First-principles data

Calculations on Mg on In's site in bixbyite In2O3 (Ia-3) (charge 0, spin 1/2, on the In site with 6 O at a mean 2.19 Å, about C2 symmetry, nucleus: In with 5 O at 2.12 to 2.21 Å, 2.51 Å from the atom with the most spin, mean of 2 alike) with r2SCAN on HSE06 geometries (remark: a lower, rearranged state exists) yield an indium-115 quadrupole coupling constant eQV_zz/h of -110 MHz and a Voronoi spin population of the atom of -0.001 electrons.

Calculations on Si on Ga's site next to a vacancy of In in InGaZnO4 (P2/m) (Ga and Zn ordered in rows, charge -1, spin 1/2, on the In site with 6 O at a mean 2.19 Å, about C1 symmetry, nucleus: In with 6 O at 2.13 to 2.23 Å, 5.1 Å from the atom with the most spin) with r2SCAN on HSE06 geometries (remark: the sign means little, as η is near 1) yield an indium-115 quadrupole coupling constant eQV_zz/h of -150 MHz.